Calculated properties

r²SCAN run on CaMnIrO6 in P-31c finished: E(trial's own order) − E(lowest order found, collinear or not) = 0.0 meV per magnetic atom, stabilisation energy of non-collinear magnetic order at fixed crystal structure = 0.0 meV per magnetic atom, energy gain of noncollinear order over the lowest collinear state = 0.0 meV per magnetic atom, E(lowest coplanar or collinear) − E(noncoplanar) = 0.0 meV per magnetic atom, ΔE = E(FM) − E(lowest order, noncollinear included) = 116 meV per magnetic atom, net magnetization after relaxing the spin orientations = 0.00 T
r²SCAN run on Ba3MnIr3O14 in Cm finished: E(trial's own order) − E(lowest order found, collinear or not) = 15.9 meV per magnetic atom, stabilisation energy of non-collinear magnetic order at fixed crystal structure = 0.0 meV per magnetic atom, energy gain of noncollinear order over the lowest collinear state = 0.0 meV per magnetic atom, E(lowest coplanar or collinear) − E(noncoplanar) = 0.0 meV per magnetic atom, ΔE = E(FM) − E(lowest order, noncollinear included) = 32 meV per magnetic atom, net magnetization after relaxing the spin orientations = 0.03 T
r²SCAN run on K3OsNb2O9 in P4/mmm finished: E(trial's own order) − E(lowest order found, collinear or not) = 0.0 meV per magnetic atom, stabilisation energy of non-collinear magnetic order at fixed crystal structure = 0.0 meV per magnetic atom, energy gain of noncollinear order over the lowest collinear state = 0.0 meV per magnetic atom, E(lowest coplanar or collinear) − E(noncoplanar) = 0.0 meV per magnetic atom, ΔE = E(FM) − E(lowest order, noncollinear included) = 223 meV per magnetic atom, net magnetization after relaxing the spin orientations = 0.00 T
r²SCAN run on K8Os3Nb5O24 in I4/mmm finished: E(trial's own order) − E(lowest order found, collinear or not) = 27.3 meV per magnetic atom, stabilisation energy of non-collinear magnetic order at fixed crystal structure = 21.2 meV per magnetic atom, relative spin angle θ for the closest neighbors that are not collinear = 135 deg, energy gain of noncollinear order over the lowest collinear state = 20.7 meV per magnetic atom, E(lowest coplanar or collinear) − E(noncoplanar) = 0.0 meV per magnetic atom, ΔE = E(FM) − E(lowest order, noncollinear included) = 190 meV per magnetic atom
r2SCAN+U run on Ca2Cu5CoO8 in P-4m2 finished: E(trial's own order) − E(lowest order found, collinear or not) = 0.0 meV per magnetic atom, stabilisation energy of non-collinear magnetic order at fixed crystal structure = 0.0 meV per magnetic atom, energy gain of noncollinear order over the lowest collinear state = 0.0 meV per magnetic atom, E(lowest coplanar or collinear) − E(noncoplanar) = 0.0 meV per magnetic atom, ΔE = E(FM) − E(lowest order, noncollinear included) = 76 meV per magnetic atom, net magnetization after relaxing the spin orientations = 0.00 T
r2SCAN+U+rVV10 run on Fe3Sb7O14Br2 in R3 finished: E(trial's own order) − E(lowest order found, collinear or not) = 8.5 meV per magnetic atom, stabilisation energy of non-collinear magnetic order at fixed crystal structure = 9.5 meV per magnetic atom, relative spin angle θ for the closest neighbors that are not collinear = 120 deg, energy gain of noncollinear order over the lowest collinear state = 8.5 meV per magnetic atom, E(lowest coplanar or collinear) − E(noncoplanar) = 0.0 meV per magnetic atom, ΔE = E(FM) − E(lowest order, noncollinear included) = 78 meV per magnetic atom
r²SCAN run on LaTaReO6 in P-4n2 finished: E(trial's own order) − E(lowest order found, collinear or not) = 2.7 meV per magnetic atom, stabilisation energy of non-collinear magnetic order at fixed crystal structure = 1.8 meV per magnetic atom, relative spin angle θ for the closest neighbors that are not collinear = 150 deg, energy gain of noncollinear order over the lowest collinear state = 2.7 meV per magnetic atom, E(lowest coplanar or collinear) − E(noncoplanar) = 0.0 meV per magnetic atom, ΔE = E(FM) − E(lowest order, noncollinear included) = 226 meV per magnetic atom
r2SCAN+U run on KMoO2 in R-3m finished: E(trial's own order) − E(lowest order found, collinear or not) = 0.0 meV per magnetic atom, stabilisation energy of non-collinear magnetic order at fixed crystal structure = 8.5 meV per magnetic atom, energy gain of noncollinear order over the lowest collinear state = 0.0 meV per magnetic atom, E(lowest coplanar or collinear) − E(noncoplanar) = 0.0 meV per magnetic atom, ΔE = E(FM) − E(lowest order, noncollinear included) = 61 meV per magnetic atom, net magnetization after relaxing the spin orientations = 0.00 T
r2SCAN+U run on TiV2O4 in Fd-3m finished: E(trial's own order) − E(lowest order found, collinear or not) = 0.0 meV per magnetic atom, stabilisation energy of non-collinear magnetic order at fixed crystal structure = 7.1 meV per magnetic atom, energy gain of noncollinear order over the lowest collinear state = 0.0 meV per magnetic atom, E(lowest coplanar or collinear) − E(noncoplanar) = 0.0 meV per magnetic atom, ΔE = E(FM) − E(lowest order, noncollinear included) = 210 meV per magnetic atom, net magnetization after relaxing the spin orientations = 0.00 T
r²SCAN run on FeGaN2 in P3m1 finished: E(trial's own order) − E(lowest order found, collinear or not) = 37.4 meV per magnetic atom, stabilisation energy of non-collinear magnetic order at fixed crystal structure = 53.2 meV per magnetic atom, relative spin angle θ for the closest neighbors that are not collinear = 120 deg, energy gain of noncollinear order over the lowest collinear state = 37.4 meV per magnetic atom, E(lowest coplanar or collinear) − E(noncoplanar) = 0.0 meV per magnetic atom, ΔE = E(FM) − E(lowest order, noncollinear included) = 580 meV per magnetic atom
r2SCAN+rVV10 run on Lu2MnO3(CN2) in P-6m2 finished: E(trial's own order) − E(lowest order found, collinear or not) = 8.2 meV per magnetic atom, stabilisation energy of non-collinear magnetic order at fixed crystal structure = 8.8 meV per magnetic atom, relative spin angle θ for the closest neighbors that are not collinear = 120 deg, energy gain of noncollinear order over the lowest collinear state = 8.2 meV per magnetic atom, E(lowest coplanar or collinear) − E(noncoplanar) = 0.0 meV per magnetic atom, ΔE = E(FM) − E(lowest order, noncollinear included) = 108 meV per magnetic atom
r2SCAN+U run on Na3SrCrW2ReO12 in P2/c finished: E(trial's own order) − E(lowest order found, collinear or not) = 6.9 meV per magnetic atom, stabilisation energy of non-collinear magnetic order at fixed crystal structure = 6.8 meV per magnetic atom, relative spin angle θ for the closest neighbors that are not collinear = 112 deg, energy gain of noncollinear order over the lowest collinear state = 6.9 meV per magnetic atom, E(lowest coplanar or collinear) − E(noncoplanar) = 0.0 meV per magnetic atom, ΔE = E(FM) − E(lowest order, noncollinear included) = 115 meV per magnetic atom
r²SCAN run on MgRu2O6 in P42/mnm finished: E(trial's own order) − E(lowest order found, collinear or not) = 0.0 meV per magnetic atom, stabilisation energy of non-collinear magnetic order at fixed crystal structure = 0.0 meV per magnetic atom, energy gain of noncollinear order over the lowest collinear state = 0.0 meV per magnetic atom, E(lowest coplanar or collinear) − E(noncoplanar) = 0.0 meV per magnetic atom, ΔE = E(FM) − E(lowest order, noncollinear included) = 224 meV per magnetic atom, net magnetization after relaxing the spin orientations = 0.00 T
r2SCAN+U run on flinkite (Mn3(AsO4)(OH)4) finished: E(trial's own order) − E(lowest order found, collinear or not) = 0.0 meV per magnetic atom, stabilisation energy of non-collinear magnetic order at fixed crystal structure = 0.0 meV per magnetic atom, energy gain of noncollinear order over the lowest collinear state = 0.0 meV per magnetic atom, E(lowest coplanar or collinear) − E(noncoplanar) = 0.0 meV per magnetic atom, ΔE = E(FM) − E(lowest order, noncollinear included) = 8 meV per magnetic atom, net magnetization after relaxing the spin orientations = 0.00 T
r2SCAN+U run on Cu3FeGaRh3O9 in P3m1 finished: E(trial's own order) − E(lowest order found, collinear or not) = 26.6 meV per magnetic atom, stabilisation energy of non-collinear magnetic order at fixed crystal structure = 26.1 meV per magnetic atom, relative spin angle θ for the closest neighbors that are not collinear = 120 deg, energy gain of noncollinear order over the lowest collinear state = 22.1 meV per magnetic atom, E(lowest coplanar or collinear) − E(noncoplanar) = 0.0 meV per magnetic atom, net magnetization after relaxing the spin orientations = 0.00 T
r2SCAN+rVV10 run on manganese bismuth telluride in R-3m finished: E(trial's own order) − E(lowest order found, collinear or not) = 0.0 meV per magnetic atom, stabilisation energy of non-collinear magnetic order at fixed crystal structure = 0.0 meV per magnetic atom, energy gain of noncollinear order over the lowest collinear state = 0.0 meV per magnetic atom, E(lowest coplanar or collinear) − E(noncoplanar) = 0.0 meV per magnetic atom, ΔE = E(FM) − E(lowest order, noncollinear included) = 2 meV per magnetic atom, net magnetization after relaxing the spin orientations = 0.00 T
r²SCAN run on indium manganite in P63cm finished: E(trial's own order) − E(lowest order found, collinear or not) = 9.0 meV per magnetic atom, stabilisation energy of non-collinear magnetic order at fixed crystal structure = 9.3 meV per magnetic atom, relative spin angle θ for the closest neighbors that are not collinear = 120 deg, energy gain of noncollinear order over the lowest collinear state = 9.0 meV per magnetic atom, E(lowest coplanar or collinear) − E(noncoplanar) = 0.0 meV per magnetic atom, ΔE = E(FM) − E(lowest order, noncollinear included) = 81 meV per magnetic atom
r²SCAN run on InRuO4 in P21/c finished: E(trial's own order) − E(lowest order found, collinear or not) = 0.0 meV per magnetic atom, stabilisation energy of non-collinear magnetic order at fixed crystal structure = 0.0 meV per magnetic atom, energy gain of noncollinear order over the lowest collinear state = 0.0 meV per magnetic atom, E(lowest coplanar or collinear) − E(noncoplanar) = 0.0 meV per magnetic atom, ΔE = E(FM) − E(lowest order, noncollinear included) = 129 meV per magnetic atom, net magnetization after relaxing the spin orientations = 0.00 T
r2SCAN+U run on FeRhO3 in P63/mmc finished: E(trial's own order) − E(lowest order found, collinear or not) = 19.7 meV per magnetic atom, stabilisation energy of non-collinear magnetic order at fixed crystal structure = 22.5 meV per magnetic atom, relative spin angle θ for the closest neighbors that are not collinear = 120 deg, energy gain of noncollinear order over the lowest collinear state = 19.7 meV per magnetic atom, E(lowest coplanar or collinear) − E(noncoplanar) = 0.0 meV per magnetic atom, ΔE = E(FM) − E(lowest order, noncollinear included) = 282 meV per magnetic atom
r2SCAN+U run on Fe6InRh5O18 in P3 finished: E(trial's own order) − E(lowest order found, collinear or not) = 0.0 meV per magnetic atom, stabilisation energy of non-collinear magnetic order at fixed crystal structure = 0.0 meV per magnetic atom, energy gain of noncollinear order over the lowest collinear state = 0.0 meV per magnetic atom, E(lowest coplanar or collinear) − E(noncoplanar) = 0.0 meV per magnetic atom, ΔE = E(FM) − E(lowest order, noncollinear included) = 127 meV per magnetic atom, net magnetization after relaxing the spin orientations = 0.00 T
r2SCAN+rVV10 run on CsTl2Fe3O6 in P321 finished: E(trial's own order) − E(lowest order found, collinear or not) = 0.0 meV per magnetic atom, stabilisation energy of non-collinear magnetic order at fixed crystal structure = 0.0 meV per magnetic atom, energy gain of noncollinear order over the lowest collinear state = 0.0 meV per magnetic atom, E(lowest coplanar or collinear) − E(noncoplanar) = 0.0 meV per magnetic atom, ΔE = E(FM) − E(lowest order, noncollinear included) = 463 meV per magnetic atom, net magnetization after relaxing the spin orientations = 0.00 T
r2SCAN+U run on CuO in P42/m finished: E(trial's own order) − E(lowest order found, collinear or not) = 1.6 meV per magnetic atom, stabilisation energy of non-collinear magnetic order at fixed crystal structure = 0.0 meV per magnetic atom, energy gain of noncollinear order over the lowest collinear state = 0.0 meV per magnetic atom, E(lowest coplanar or collinear) − E(noncoplanar) = 0.0 meV per magnetic atom, ΔE = E(FM) − E(lowest order, noncollinear included) = 36 meV per magnetic atom, net magnetization after relaxing the spin orientations = 0.00 T
r2SCAN+U run on NaBaTi5OsO14 in R3m finished: E(trial's own order) − E(lowest order found, collinear or not) = 17.6 meV per magnetic atom, stabilisation energy of non-collinear magnetic order at fixed crystal structure = 11.8 meV per magnetic atom, relative spin angle θ for the closest neighbors that are not collinear = 120 deg, energy gain of noncollinear order over the lowest collinear state = 11.8 meV per magnetic atom, E(lowest coplanar or collinear) − E(noncoplanar) = 0.0 meV per magnetic atom, ΔE = E(FM) − E(lowest order, noncollinear included) = 151 meV per magnetic atom
r2SCAN+U run on Cu5CoSc6O13 in Amm2 finished: E(trial's own order) − E(lowest order found, collinear or not) = 0.0 meV per magnetic atom, stabilisation energy of non-collinear magnetic order at fixed crystal structure = 0.0 meV per magnetic atom, energy gain of noncollinear order over the lowest collinear state = 0.0 meV per magnetic atom, E(lowest coplanar or collinear) − E(noncoplanar) = 0.0 meV per magnetic atom, ΔE = E(FM) − E(lowest order, noncollinear included) = 250 meV per magnetic atom, net magnetization after relaxing the spin orientations = 0.00 T
r2SCAN+U run on SrCu2O3 in Cmmm finished: E(trial's own order) − E(lowest order found, collinear or not) = 0.0 meV per magnetic atom, stabilisation energy of non-collinear magnetic order at fixed crystal structure = 0.0 meV per magnetic atom, energy gain of noncollinear order over the lowest collinear state = 0.0 meV per magnetic atom, E(lowest coplanar or collinear) − E(noncoplanar) = 0.0 meV per magnetic atom, ΔE = E(FM) − E(lowest order, noncollinear included) = 167 meV per magnetic atom, net magnetization after relaxing the spin orientations = 0.00 T
r2SCAN+U run on Cu5FeSc4Ga2O13 in P-6m2 finished: E(trial's own order) − E(lowest order found, collinear or not) = 22.4 meV per magnetic atom, stabilisation energy of non-collinear magnetic order at fixed crystal structure = 24.9 meV per magnetic atom, relative spin angle θ for the closest neighbors that are not collinear = 120 deg, energy gain of noncollinear order over the lowest collinear state = 21.6 meV per magnetic atom, E(lowest coplanar or collinear) − E(noncoplanar) = 0.0 meV per magnetic atom, ΔE = E(FM) − E(lowest order, noncollinear included) = 319 meV per magnetic atom
r²SCAN run on NaIn4Ru3O14 in C2 finished: E(trial's own order) − E(lowest order found, collinear or not) = 0.0 meV per magnetic atom, stabilisation energy of non-collinear magnetic order at fixed crystal structure = 0.0 meV per magnetic atom, energy gain of noncollinear order over the lowest collinear state = 0.0 meV per magnetic atom, E(lowest coplanar or collinear) − E(noncoplanar) = 0.0 meV per magnetic atom, ΔE = E(FM) − E(lowest order, noncollinear included) = 194 meV per magnetic atom, net magnetization after relaxing the spin orientations = 0.00 T
r2SCAN+U run on 3R-copper(I) chromite finished: E(trial's own order) − E(lowest order found, collinear or not) = 0.0 meV per magnetic atom, stabilisation energy of non-collinear magnetic order at fixed crystal structure = 0.8 meV per magnetic atom, energy gain of noncollinear order over the lowest collinear state = 0.0 meV per magnetic atom, E(lowest coplanar or collinear) − E(noncoplanar) = 0.0 meV per magnetic atom, ΔE = E(FM) − E(lowest order, noncollinear included) = 7 meV per magnetic atom, net magnetization after relaxing the spin orientations = 0.00 T
r2SCAN+rVV10 run on MnRh2O5H in P-6m2 finished: E(trial's own order) − E(lowest order found, collinear or not) = 18.2 meV per magnetic atom, stabilisation energy of non-collinear magnetic order at fixed crystal structure = 24.4 meV per magnetic atom, relative spin angle θ for the closest neighbors that are not collinear = 120 deg, energy gain of noncollinear order over the lowest collinear state = 18.2 meV per magnetic atom, E(lowest coplanar or collinear) − E(noncoplanar) = 0.0 meV per magnetic atom, net magnetization after relaxing the spin orientations = 0.00 T
r2SCAN+U run on Mn2Os2O7 in I4122 finished: E(trial's own order) − E(lowest order found, collinear or not) = 0.0 meV per magnetic atom, stabilisation energy of non-collinear magnetic order at fixed crystal structure = 0.0 meV per magnetic atom, energy gain of noncollinear order over the lowest collinear state = 0.0 meV per magnetic atom, E(lowest coplanar or collinear) − E(noncoplanar) = 0.0 meV per magnetic atom, ΔE = E(FM) − E(lowest order, noncollinear included) = 124 meV per magnetic atom, net magnetization after relaxing the spin orientations = 0.00 T
r2SCAN+U run on ferrous molybdate in Cmmm finished: E(trial's own order) − E(lowest order found, collinear or not) = 0.0 meV per magnetic atom, stabilisation energy of non-collinear magnetic order at fixed crystal structure = 0.0 meV per magnetic atom, energy gain of noncollinear order over the lowest collinear state = 0.0 meV per magnetic atom, E(lowest coplanar or collinear) − E(noncoplanar) = 0.0 meV per magnetic atom, ΔE = E(FM) − E(lowest order, noncollinear included) = 80 meV per magnetic atom, net magnetization after relaxing the spin orientations = 0.00 T
r²SCAN run on KSrMnRuO6 in F-43m finished: E(trial's own order) − E(lowest order found, collinear or not) = 0.0 meV per magnetic atom, stabilisation energy of non-collinear magnetic order at fixed crystal structure = 0.0 meV per magnetic atom, energy gain of noncollinear order over the lowest collinear state = 0.0 meV per magnetic atom, E(lowest coplanar or collinear) − E(noncoplanar) = 0.0 meV per magnetic atom, ΔE = E(FM) − E(lowest order, noncollinear included) = 202 meV per magnetic atom, net magnetization after relaxing the spin orientations = 0.01 T